First-principles data

[DFT-r2SCAN] Zr2RuN [P63/mmc, hexagonal]: heat of formation = -1.06 eV/atom
[WC] GaN, (0001)-plane biaxial strain: -3%: calculated lowest direct bandgap = 1.926 eV [measured: unstrained GaN (P63mc): band gap = 3.45 eV (298 K, direct)]